Simulation summary

Calculations on NaWO3 in Pm-3m with DFT (PBEsol) yield a density of 7.27 g/cm³, an energy above competing phases of -6 meV/atom and a states at Fermi level of 0.19 per eV per atom.

With r2SCAN+U ΔSCF, scaled to measurement, we obtain for Rb$_{3}$GdMgHfO$_{6}$ in C2, #5 an estimated energy of Ce³⁺'s lowest 4f-5d absorption of 2.07 eV.

With r2SCAN+rVV10, we obtain for GaAlO$_{3}$ in Pna2$_{1}$, #33 a magnetic moment of 0.0 μB per atom.

With DFT (r2SCAN), we obtain for Cs2Zr7Ta2C6Bi4 in P-3 a volume of 22 Å³ per atom.

Calculations on AgHgVO$_{4}$ in C2/c, #15 with DFT (r2SCAN) yield a density of 6.90 g/cm³, an energy above competing phases of -10 meV/atom and a cohesive energy of 4.22 eV/atom.

With HSE06+D3, we obtain for Cs$_{3}$Li$_{2}$CuTe$_{3}$ in Pmmn, #59 a formation energy of -1.1 eV per atom.

With DFT (PBEsol), we obtain for the PtReN$_{2}$(11$\bar{2}$0) surface in P6$_{3}$/mmc, #194 a surface energy of 2.8 J/m².

With DFT (r2SCAN), we obtain for the L12 TiPt$_{3}$(1 1 1) surface a surface energy of 1.8 J/m².

Calculations on the (12-32) surface of Mg3V2O8 in R-3m with DFT (r2SCAN) (remark: perhaps lowered by a distortion) yield a surface energy of 1.2 J/m².

Calculations on the Ti$_{2}$Os$_{4}$AlSb(2 0 1) surface in P4/mmm, #123 with DFT (r2SCAN) yield a work function of 4.4 eV.

With r2SCAN+rVV10, we obtain for Mg$_{3}$Al$_{4}$As$_{6}$S$_{8}$Cl$_{2}$ in P$\bar{3}$m1, #164 a volume of 22 Å³ per atom.

With DFT (r2SCAN), we obtain for C15 TaCr$_{2}$ a bulk modulus of 260 GPa.

With DFT (r2SCAN), we obtain for VWHg in P4/nmm, #129 a magnetic moment of 0.5 μB per atom.

With r2SCAN+rVV10, we obtain for K$_{4}$Na$_{14}$Ba$_{9}$O$_{18}$ in C2/m, #12 a shear modulus of 28 GPa and a Young's modulus of 70 GPa.

With HSE06 with spin-orbit coupling, we obtain for CuZn$_{2}$GaTe$_{4}$ in Pc, #7 a calculated band gap of 1.3 eV.

With HSE06, as a correction to r2SCAN, we obtain for the Cs$_{4}$Rb$_{10}$Si$_{4}$Te$_{3}$F$_{24}$(0001) surface in R$\bar{3}$m, #166 (remark: about 0.4 eV more on a face of like energy) an ionisation energy by HSE06 at the most stable face of 3.10 eV and an electron affinity by HSE06 of 0.15 eV.